Simulation summary

transition-state theory on rev-vdW-DF2//r2SCAN+rVV10 (no better than guessing on published processes) run on pair of bare Ru(0001) and, as its reference, amorphous SiO2 with 4.1 OH/nm², initial uptake of (1-ethyl-1,4-cyclohexadiene)(ethylbenzene)ruthenium after the inhibitor butanal (100 Pa; a full layer wherever it stays), precursor supplied at 10 Pa (remark: this method missed its lab check on sticking probabilities; first steps on ideal surfaces, not a film's selectivity; one patch of a glass that a learned potential made; the limits are for a further step that takes 1 s or no time; the reference surface relaxed to a lower form; the slab has a lower form; this approach missed its lab check on selectivity; uptake on Ru(0001) is rough; uptake on SiO2 is rough) finished: lower bound on the uptake rate on Ru(0001) relative to that on SiO2 at 150 °C, as log10 = -22.4, lower bound on the uptake rate on Ru(0001) relative to that on SiO2 at 250 °C, as log10 = -17.9, lower bound on the uptake rate on Ru(0001) relative to that on SiO2 at 350 °C, as log10 = -14.7, log10(uptake rate on Ru(0001) / uptake rate on SiO2) at 150 °C, upper limit = -16.3, log10(uptake rate on Ru(0001) / uptake rate on SiO2) at 250 °C, upper limit = -10.1, log10(uptake rate on Ru(0001) / uptake rate on SiO2) at 350 °C, upper limit = -7.5